## SrCaLa2Co (P4/mmm)
DFT-r2SCAN results
energy width ΔE of the hyperbolic window: 0.00 eV
mean ε2 over 800–2500 nm (interband only, no Drude term): 31

## Cu6AlSi (P4/mmm, no. 123)
DFT-r2SCAN results
energy width ΔE of the hyperbolic window: 0.00 eV
mean ε2 over 800–2500 nm (interband only, no Drude term): 22

## Mg2Pd2Pt4B (I4/mmm, no. 139)
DFT-r2SCAN results
energy width ΔE of the hyperbolic window: 0.00 eV
mean ε2 over 800–2500 nm (interband only, no Drude term): 36

## ScCuZn (Amm2)
DFT-r2SCAN results
energy width ΔE of the hyperbolic window: 0.00 eV
mean ε2 over 800–2500 nm (interband only, no Drude term): 45